Calculated properties

DFT-r2SCAN run on Sc2InN (P63/mmc) finished: Sc 3d contribution to N(EF) in states per eV per Sc atom = 0.86, In 5s contribution to N(EF) in states per eV per In atom = 0.042, In 5p contribution to N(EF) in states per eV per In atom = 0.28, N 2p contribution to N(EF) in states per eV per N atom = 0.029
DFT-r2SCAN run on HfZrNi2 (Amm2) finished: real relative permittivity (n² − k²) at 633 nm = -0.39, imaginary part of the dielectric function at 633 nm = 21